Crystal & Symmetry & Theory & Result & expt. \\
\hline
ZnCdGe2As4 & I-4, no. 82 & DFT-PBEsol & lowest ω_opt(Γ) (< 0 if imaginary) 52.06 1/cm & - \\
PbZrO3 & P21/m & DFT-r2SCAN & lowest ω_opt(Γ) (< 0 if imaginary) 45.73 1/cm; mean high-frequency relative permittivity 5.748; long-wavelength index of refraction (isotropic average) 2.397 & PbZrO3 (Pbam): electronic permittivity = 4.8, refractive index = 2.18 (at 589 nm, middle principal value) \\
AlInHf2 & I-4m2, no. 119 & DFT-PBEsol & lowest ω_opt(Γ) (< 0 if imaginary) 100.4 1/cm; 300 K lattice-scattering resistivity in the basal plane 34.65 uOhm cm; c-axis resistivity due to electron-phonon scattering at 300 K 21.61 uOhm cm; electron-phonon mass enhancement parameter λ 0.187; mean free path le of conduction electrons at 300 K 10.93 nm & - \\
PdIn & P6/mmm & PET-OMat-S (machine-learned potential) & lowest ω_opt(Γ) (< 0 if imaginary) 51.96 1/cm & - \\
PF3 & Ama2, no. 40 & DFT (LDA) & lowest ω_opt(Γ) (< 0 if imaginary) 34.67 1/cm & - \\
LiI & P-3m1, no. 164 & PET-OMat-S+D3(BJ) (machine-learned potential) & lowest ω_opt(Γ) (< 0 if imaginary) 47.11 1/cm & - \\
Mg6S5 & C2/m, no. 12 & DFT-r2SCAN & lowest ω_opt(Γ) (< 0 if imaginary) 109.7 1/cm; mean κ_lat (T = 300 K) 4.279 W/m-K; average lattice thermal conductivity of the isotopically pure crystal at 300 K 4.315 W/m-K & - \\
Ti2W2S7Se & P3m1, no. 156 & rVV10 & lowest ω_opt(Γ) (< 0 if imaginary) 13.25 1/cm & - \\